DFT results

methanol vapor adsorbed on unpassivated Ni(111), adsorbed without dissociation, 1.20/nm²; r²SCAN+rVV10 (remark: this method missed its lab check); electronic adsorption energy ΔE_ads, exothermic negative -0.75 eV
methylated amorphous SiO2 (a model of SiOCH), with 2.8 Si-CH3 and 1.4 OH per nm², bis(cyclopentadienyl)cobalt adsorbed on a full inhibitor layer of (dimethylamino)trimethylsilane (bound by SiMe3(NMe2) + H* → SiC3H9* + C2H7N; 0.7 per nm²), 1.45 nm² cell, gas at 10 Pa; transition-state theory on HSE06-D3(BJ)//r²SCAN+rVV10 (remark: not checked against measurements; one patch of a glass that a learned potential made; the slab may have a lower form; with estimated vibrations); base-10 logarithm of the equilibrium fractional coverage of the intact adsorbate at 250 °C, without reactions -6.6
amorphous Si3N4 surface with 4.3 NH2 nm⁻² and 4.3 NH nm⁻², WCl5 adsorbed on a full inhibitor layer of acetylacetone (enol) (bound by Hacac + NH2* → C5H7O2* + NH3; 3.4 per nm²), surface cell area 1.16 nm²; transition-state theory on r²SCAN+rVV10 (remark: not checked against measurements; one patch of a glass that a learned potential made; the slab has a lower form; with estimated vibrations); Arrhenius activation energy Ea,des for desorption of the intact molecule, T = 400 °C 1.69 eV; lg(A/s⁻¹) for desorption of the undissociated molecule, T = 400 °C 19.0; log10 of the rate coefficient for molecular desorption in s⁻¹ at 250 °C 2.7; log10 of the rate coefficient for molecular desorption in s⁻¹ at 400 °C 6.3; log10 of the rate coefficient for molecular desorption in s⁻¹ at 550 °C 8.6
gaseous WS, name: tungsten monosulfide; PBE0-D3(BJ)//ωB97X-D3(BJ) (remark: the singlet is spin-contaminated, so the true gap is probably about twice this; a ground state's spin is unsure); triplet-to-singlet electronic energy change 0.30 eV
surface obtained by adsorbing 5.4 HF per nm² on bare a-Al2O3, 1.11 nm² supercell; HSE06//r²SCAN+rVV10 (remark: a rebuilt layer, which a real surface needn't reach; one patch of a glass that a learned potential made; the slab may be too thin); E_VBM − E_vac for the upper half of the slab -7.31 eV; E_CBM − E_vac for the slab's top half -1.83 eV
monoclinic hafnium(IV) oxide, Si–F defect pair (Si_Hf–F_i), charge -1, C1 symmetry, local vibrational mode: the 3rd highest of 4; r2SCAN; KE(O)/KE(mode) for O at 1.60 Å from defect Si (higher ratio of 2 such atoms) 0.42; fraction of the mode's kinetic energy localized on the defect's Si atom 0.22; fractional contribution to the mode's kinetic energy from the smaller contributor of 2 oxygen atoms 1.60 Å from the defect's silicon 0.18; fraction of the mode's kinetic energy localized on the defect's F atom 0.10; modal KE fraction (O neighbour, 1.63 Å from defect Si) 0.05
CH3NH* → CH3* + NH* on Si-terminated TaSi2(10-12); r²SCAN+rVV10//rev-vdW-DF2 (remark: the same calculation in rev-vdW-DF2 missed its lab check; the surface itself rearranges); transition-state energy relative to the adsorbed reactant 2.28 eV
HfO2, polar orthorhombic Pca21 structure, O sublattice 1.56% vacant with no charge compensation, (111)-oriented film, -2% biaxial strain, Hf32O63 supercell; r²SCAN+rVV10 (remark: not checked against measurements); mean static dielectric constant at fixed strain 20.0; static relative permittivity εr along the film normal at constant strain 21.4; tr(ε∞)/3 4.91; ε11^S (static, a = long axis) 17.9; κ along b (static, fixed strain) 21.4; εc at fixed strain (static, polar axis) 20.7
gaseous AlBr3(NHMe2), name: tribromo(dimethylamine)aluminium; PBE0-D3(BJ)//ωB97X-D3(BJ) (remark: not checked against measurements); VIE 9.48 eV; adiabatic ionisation energy 9.14 eV; AEA 0.19 eV; vertical detachment energy of the anion 1.87 eV
elementary step cyclo[CH(CH2CH3)CH2CH2CH2CH2]* → cyclo[C(CH2CH3)CH2CH2CH2CH2]* + H* on the Co(0001) surface; harmonic transition-state theory on RPBE//rev-vdW-DF2; log10 of the reverse rate constant in s⁻¹ at 300 °C, per site at unit coverages 8.2; log10 of the reaction probability per gas-surface collision at 300 °C -21.7
gaseous SiClI⁻, doublet, anion of: chloroiodosilylene; ωB97X-D3(BJ); Hirshfeld atomic charge of Si -0.27 e; Hirshfeld atomic charge of Cl -0.33 e; Hirshfeld atomic charge of I -0.40 e; net Hirshfeld spin population at the Si site 0.82; net Hirshfeld spin population at the Cl site 0.09; net Hirshfeld spin population at the I site 0.09
gaseous GaH3(PMe3)⁺, doublet, in loosely held pieces, cation of: trihydrido(trimethylphosphine)gallium; ωB97X-D3(BJ); ZPVE 3.667 eV
Sc–Zn pair (neutral atoms, isolated), lowest electronic state obtained, classical binary collision, repulsive part of the potential only, energy in the centre-of-mass frame; scalar-relativistic LDA (remark: not checked against measurements); transport cross-section σtr at E = 100 eV 3.41 Å²; transport cross-section σtr at E = 300 eV 2.01 Å²; transport cross-section σtr at E = 1000 eV 1.04 Å²; transport cross-section σtr at E = 3000 eV 0.531 Å²
L21 ScNi2Ga; PBEsol (remark: not checked against measurements); combined area of the spin-up and spin-down Fermi surfaces 35.4 Å⁻²; mean Fermi velocity vF 5.04 ×10⁵ m/s; g(EF), electronic density of states per atom at the Fermi level 0.588 states/(eV atom)
gas-phase ion-pair formation e⁻ + PH2(tBu) → PH(tBu)⁺ (rearranged) + H⁻ + e⁻; ωB97M-V//ωB97X-D3(BJ) (remark: not checked against measurements); reaction threshold energy from thermochemistry at 0 K 9.40 eV
hexagonal gallium mononitride, Al in an interstitial position, charge state +3, free-carrier scattering neglected, defect concentration 1 × 10²⁰ cm⁻³, T = 300 K, RTA; r²SCAN + T-matrix and Boltzmann transport (remark: this method missed its lab check on dopants that give free carriers; the defect's scattering is probably a little low); 50% accumulation frequency of the lattice thermal conductivity 1.5 THz; phonon mean free path ℓ at which the normalised accumulated κ is 50% 1100 nm
gas-phase dissociation Mo(iPrCp)H → Mo(iPrCp) + H; PBE0-D3(BJ)//ωB97X-D3(BJ) (remark: not checked against measurements; a ground state's spin is unsure); ΔE_diss(0 K) 3.06 eV
gas-phase dissociative electron attachment e⁻ + Hf(NMe2)2(OMe) → Hf(NMe2)(OMe)⁻ + NMe2; B2GP-PLYP-D3(BJ)//ωB97X-D3(BJ) (remark: not checked against measurements); reaction threshold energy from thermochemistry at 0 K 3.73 eV
wurtzite-type AlN with antimony substituted on 33.3% of the cation sites, zero stress, one Al32Sb16N48 special quasirandom structure (SQS), single-domain; r²SCAN+rVV10 (remark: not checked against measurements; the gap is narrow, which makes responses unsure; functionals disagree widely); e33 0.88 C/m2
bixbyite diindium trioxide (space group Ia-3), S incorporated on the O sublattice, N_defect = 1E+20 cm-3, zero defect charge; r²SCAN + T-matrix and Boltzmann transport (remark: this method missed its lab check); mean rate of pure mass-difference scattering of phonons by defects at 0.5 THz 0.00030 ns⁻¹; mean rate of pure mass-difference scattering of phonons by defects at 1 THz 0.0047 ns⁻¹; mean rate of pure mass-difference scattering of phonons by defects at 1.5 THz 0.024 ns⁻¹; mean rate of pure mass-difference scattering of phonons by defects at 2 THz 0.076 ns⁻¹; mean rate of pure mass-difference scattering of phonons by defects at 3 THz 0.28 ns⁻¹; mean rate of pure mass-difference scattering of phonons by defects at 4 THz 0.37 ns⁻¹
gas-phase reaction Si(CH3)3(N(CH3)2) → Si(CH3)3(N(CH2)(CH3)) + H; r²SCAN+rVV10//PBE0-D3(BJ) (remark: not checked against measurements); molar reaction enthalpy at 298 K 358.8 kJ/mol
180° domain wall on (010) in ferroelectric orthorhombic Pca2_1 ZrO2 with Ge substituted for Zr at the wall, tetragonal mode preserved across the wall, polar layers in registry, charge state 0, defect at (0, 0, 0) in the nonpolar parent cell, one defect per 54 Å² of wall, wall motion with O remaining inside its cation tetrahedron; PBEsol on r²SCAN+rVV10 geometries (remark: not checked against measurements; the wall slides freely from some places); energy barrier for the DW to step through the point defect, easy direction of motion 0.023 eV; Eb (wall step through the defect, harder direction) 0.234 eV; Ea for domain-wall motion past the defect (overall, easy direction) 0.705 eV; overall DW propagation barrier across the defect site (harder direction) 0.705 eV
the Σ19 (331)[1-10] symmetric tilt grain boundary in rock-salt HfN; PBEsol (remark: not checked against measurements); work of separation (W_sep) 3.54 J/m²
amorphous indium gallium zinc oxide with an atomic ratio of In:Ga:Zn = 5:1:6, O atom (bonded to 1 In and 3 Zn; 3.95 Å from the defect) at interstitial H (charge +1; as a hydroxyl; nearest metals Zn at 2.2 Å, Zn at 2.5 Å, In at 2.6 Å, In at 2.7 Å and Ga at 2.9 Å); LAK on r²SCAN geometries (remark: such values missed their lab check; a learned potential made the glass); C_Q (e²qQ/h) of ¹⁷O -2.36 MHz